r2SCAN run on PbY2O2 [I4/mmm, no. 139], (105) face finished: E_surf = 1.0 J/m2
r2SCAN+U run on KCuF4 [I4/mcm, no. 140] finished: magnetic moment per atom = 0.0 μB per atom